Crystal	System	Theory	Remark	Energy change on moving the solute from a substitutional site in bulk RhAl to the segregation site [eV]
Ru-for-Al substitution at the Σ5 (310)[001] symmetric tilt grain boundary in RhAl of CsCl type	Al-site substitution at the loosest site, GB area per solute 0.84 nm²	r²SCAN	not checked against measurements; a lower, rearranged form isn't counted	-1.19
P substituting for Al at the coincidence interface of RhAl(110) with O-terminated α-quartz SiO2(0001)	substituting on the most compressed Al site, one solute atom per 1.25 nm², matched at 10:6 surface cells, rotated by 0°, SiO2 strained by 0.9% and -1.1%	r²SCAN	not checked against measurements; an idealized interface, with no sites tried inside the SiO2; the partner has distorted; the solute relaxes over 1 Å off that site	-0.88